We ran r2SCAN on Ti_{Ga}–Si_{Ga} in β-gallium(III) oxide (charge +1, at a 4-fold site of Ga and a 6-fold site of Ga, Cs symmetry, atom: the defect's Si, with 4 O as neighbours) and found that its largest wavenumber from the one-atom partial Hessian (rest of the lattice frozen) is 657 1/cm, its second-highest vibrational wavenumber from the single-atom partial Hessian (all other atoms frozen) is 638 1/cm and its Einstein-oscillator wavenumber ν̃_E for one atom vibrating along its axis of smallest force constant in an otherwise rigid lattice is 604 1/cm. When Si3Ge (P-4m2) with a substitutional Ga concentration of 2.5×10²⁰/cm³ (0.694% of Si lattice sites) (ordered alloy, neutral dopants (periodic supercell), site neighbored by 2 Si and 2 Ge, pristine r2SCAN lattice, site symmetry mm2, spin-orbit coupling excluded) is calculated with LAK on r2SCAN geometries (remark: the same calculation in HSE06 missed its lab check; another form is close in energy, and other methods may prefer it), the computed energy gap change of the dopant-free host with an equal number of holes in a homogeneous neutralizing background is 0.005 eV, the optical mass m_opt with the acceptors replaced by host atoms and jellium at the same hole count is 0.331 m_0 and the unscreened free-carrier plasma energy of the dopant-free host under p-type jellium doping to the same carrier concentration is 1.02 eV. When a Sn atom (in C8H25N4Sn; bonded to 4 N, and to N of the surface) of reacted Sn(NMe2)4 (turned into C8H25N4Sn (with H from the slab, on Hf and N)) on aminated monoclinic HfO2(001) with 3.8 × 10¹⁴ cm⁻² bridging NH2 and 3.8 × 10¹⁴ cm⁻² bridging OH (surface coverage 0.95 nm⁻²) is calculated with HSE06 ΔSCF on r2SCAN+rVV10 geometries (remark: its lab check passed, but had no case like this; the surface is metastable, as it has a lower form; its calibration, in a metal, may not carry over; other products may be lower), the Sn 3d5/2 binding energy (referenced to the vacuum level of the adsorbate-free surface, calibrated to one measured line) is 490.79 eV. We ran RPBE-D3//r2SCAN+rVV10 on CH4 on the fluorinated (111) surface of bixbyite Y2O3 carrying 9.3 F atoms per nm² (adsorbed as the whole molecule, 0.52 per square nanometre) (remark: not checked against measurements; one of several forms of this termination) and found that its E_ads (negative for stable adsorption) is -0.15 eV. We ran HISS + one-dimensional multiphonon theory with HSE06 coupling on H_{i}–P_{Si} in low quartz (silicon dioxide) (spin-polarized, total moment 1 μB at charge state +1 and 0 μB at charge state 0, not the lowest-energy structure but a metastable one at charge state +1) (remark: one charge is never the lowest (negative U); one vibration describes it poorly; from an extrapolated curve; such values missed their lab check badly, and real capture can be far faster) and found that its direct multiphonon hole capture cross-section at 300 K, charge state 0 is 1.6e-15 cm². We ran HISS + one-dimensional multiphonon theory with HSE06 coupling on Ni_{i}–Bi_{Si} in silicon (M_tot = 0 μ_B at q = +1, M_tot = 1 μ_B at q = 0) (remark: the pair isn't bound at some charges; depends on the cell's size; other routes probably dominate; such values missed their lab check badly, and real capture can be far faster) and found that its direct non-radiative multiphonon capture cross-section for electrons at 300 K, defect initially in charge state +1 is 2e-14 cm². We ran ωB97X-D3(BJ) on the transition structure for formation of W(CH3)5Cl and SiH2ClCH3 via gas-phase ligand exchange of W(CH3)6 with SiH2Cl2 (via the spin-singlet route) and found that its magnitude of the imaginary wavenumber is 168 1/cm and its overall charge on the first reactant's atoms by Hirshfeld (stockholder) partitioning is 0.17 e. We ran PBE0-D3(BJ)//ωB97X-D3(BJ) on the gas-phase dissociative ionization e⁻ + Ta(CH2SiMe3)Cl4 → TaCl4⁺ + CH2SiMe3 + 2 e⁻ (remark: not checked against measurements) and found that its thermodynamic threshold (T = 0 K) is 9.72 eV.